Calculated properties

clean molybdenum (110) versus OH-terminated amorphous SiO2 (4.1 OH/nm²), initial uptake of bis(tert-butylimido)bis(dimethylamido)molybdenum after the inhibitor (dimethylamino)trimethylsilane (100 Pa; a layer with a one-molecule gap in each cell wherever it stays), at 10 Pa precursor / transition-state theory on optB88-vdW//r²SCAN+rVV10 (no better than guessing on published processes) (remark: r2SCAN+rVV10 missed its lab check on sticking probabilities; first steps on ideal surfaces, not a film's selectivity; one patch of a glass that a learned potential made; the slab has a lower form; this approach missed its lab check on selectivity; uptake on Mo(110) may be too high; uptake on SiO2 is rough) / log10 of the uptake rate on Mo(110) over that on SiO2 (150 °C): 0.0 / log10 of the uptake rate on Mo(110) over that on SiO2 (250 °C): 0.8